When C11b Cr2Al (space group I4/mmm) (-2% uniaxial strain along [100]) is calculated with HSE12, the calculated band gap is 0.00 eV.
When rhombohedral BaBi2Sc2S7 (space group R32) is calculated with LDA, the calculated band gap is 2.31 eV.
We ran PBEsol on tetragonal Cd2TeSO8 (space group P-4m2) (under 1 GPa pressure) (remark: doubtful: the cell may not be fully relaxed) and found that its mean electron effective mass is 0.47 m_e.
We ran LDA on tetragonal In2CS (space group I-42d) (uniaxial strain ε = +4.5% along [110]) and found that its volume is 20.4 Å³/atom.
We ran LDA on monoclinic Mg2Mn2S3Te (space group Cm) (120° spin-spiral state) and found that its largest spin moment on one atom is 4.261 μB and its energy relative to the parallel start is -272.2 meV per Mn atom.
We ran HSE06 on tetragonal Ca2Cu2ZnO2S2 (space group I4/mmm) (ε_biax = +3% in the (100) plane, all other strains zero) and found that its calculated band gap is 2.09 eV.
We ran TASK on tetragonal LiLuO2 (space group I41/amd) (-0.75% equibiaxial strain in (110)) and found that its mean electron effective mass is 0.63 m_e.
When monoclinic La4NbAs2Te (space group P2/m) is calculated with HSE06 (remark: without LO-TO splitting), the highest zone-center phonon frequency is 179 cm-1.